{"formula": "barium cobalt chloride (BaCoCl₄)", "sg": "I4₁/amd", "xc": "r2SCAN+U+rVV10", "average spin moment per Co atom including induced moments [Bohr magnetons]": 3}
{"formula": "La₁₁Pt₄Ga₉ intermetallic", "sg": "Cmmm", "xc": "DFT-r2SCAN", "4s-projected electron count per Ga site in the occupied bands": 1.2, "occupied Ga 4s band center relative to the Fermi level [eV]": -5.97, "4p-projected electron count per Ga site in the occupied bands": 2.0, "occupied Ga 4p band center relative to the Fermi level [eV]": -1.69}